Simulation summary

DFT-HSE06 gives P on Ge's site with added H near the interface of pseudomorphic Si0.5Ge0.5 on Si(001) (3.5 Å into the Si0.5Ge0.5 from interface 1) (remark: one site in one model; the passivant doesn't stay bonded at the defect; not checked against measurements) a H BE w.r.t. isolated atom (Fermi level at Si0.5Ge0.5 VB maximum, positive = bound) of 0.93 eV, an E_bind(H) (isolated-atom reference, exothermic positive, EF at midgap of Si0.5Ge0.5) of 1.29 eV and a H binding energy relative to the gas-phase atom (positive when bound, electron chemical potential at the Si0.5Ge0.5 CBM) of 1.66 eV.
transition-state theory on PBEsol with r2SCAN+rVV10's prefactor gives isolated Mn_ad on W(110) (biaxial tension, ε = 3%) (remark: not checked against measurements; functionals disagree on its spin) a hopping rate per path in the easiest direction at 25 °C of 270000 s⁻¹, a hopping rate per path in the easiest direction at 100 °C of 6.8e+06 s⁻¹, a hopping rate per path in the easiest direction at 250 °C of 2.6e+08 s⁻¹ and a hopping rate per path in the easiest direction at 400 °C of 2e+09 s⁻¹.
r2SCAN on HSE06 geometries gives the Ga(Zr)-C(O) complex in monoclinic zirconium dioxide (charge 0, spin 1/2, on the O site with 3 Zr at a mean 2.09 Å, about C1 symmetry, nucleus: C with 1 O at 1.43 Å, 1 Ga at 1.92 Å and 2 Zr at 2.21 to 2.76 Å, part of the defect and with the most spin) (remark: this charge is never the stable one) an integrated spin magnetization in the atom's Voronoi volume of 0.722 electrons.
DFT-HSE06 predicts that O_i near the SiO2/Al0.25Ga0.75N interface, both polar faces of Al0.25Ga0.75N (5.1 Å into the Al0.25Ga0.75N from interface 2, the N face, (000-1), of Al0.25Ga0.75N against SiO2, bonded to 2 Al + 2 Ga at charge +2, bonded to 3 Al at charge -2, Fermi level at the VBM of Al0.25Ga0.75N, against O2 molecules) (remark: one site in one model; not checked against measurements) has a formation energy for a defect charge of 0 of 0.85 eV and a formation energy for a defect charge of -1 of 4.11 eV.
HSE06 ΔSCF on r2SCAN geometries gives the Ti(Hf)-Al(Zr) complex in HfZrO4 (HZO) (space group Pc) (polar orthorhombic phase, Hf and Zr in alternate (001) planes, charge -1, atom: Al with 6 O at 1.91 to 2.10 Å, part of the defect) (remark: such values missed their lab check, which had only other elements) a ΔEB(Al 2p) relative to Al_Hf (q = -1) of -0.08 eV.
RPBE//r2SCAN+rVV10 gives the reaction InMe3 → InMe2* + Me* (dissociative adsorption) on Ru(0001), with a quarter layer of O in hcp hollows (2×2) (1.01 nm² cell) (remark: not checked against measurements) a binding energy before reaction (negative if bound) of 0.44 eV and a ΔE_rxn from the separated reactants to the product of -0.20 eV.
PBEsol ΔSCF on r2SCAN+rVV10 geometries predicts that a C atom (in C11H19O2; bonded to H and 2 C) of reacted 2,2,6,6-tetramethyl-3,5-heptanedione (enol) (split into C11H19O2 (on Hf) and H (on O)) on hydroxylated (-111) face of monoclinic-phase HfO2 bearing 2.3 terminal and 2.3 bridging OH groups per square nanometer (coverage 0.57 × 10¹⁴ cm⁻²) (remark: its lab check passed, but had no case like this; other products may be lower) has a C 1s binding energy (referenced to the vacuum level of the adsorbate-free surface, calibrated to one measured line) of 289.36 eV.
PBEsol on r2SCAN+rVV10 geometries gives rocksalt MgO with 2 Al_Mg and 2 Li_Mg per 16 f.u. (minimum-energy configuration among those sampled, fully optimized, P4/mmm symmetry, a ≤ b ≤ c in pseudocubic notation) (remark: not checked against measurements) a site-averaged aa component of the Al Born effective charge tensor of 3.07 e, a site-averaged b-axis Born effective charge of aluminum of 2.76 e, an average c-axis Born charge of aluminum of 2.76 e, a site-averaged aa component of the O Born effective charge tensor of -1.97 e, a site-averaged b-axis Born effective charge of oxygen of -1.95 e and an average c-axis Born charge of oxygen of -1.95 e.